| compound | method | remark | E_f [eV per atom] | lab value |
|---|---|---|---|---|
| δ′-NbN | DFT-PBE | doubtful: it includes the strain energy of another functional's geometry | -1.1 | NbN (ε, hexagonal, P63/mmc): formation enthalpy = -234 kJ/mol |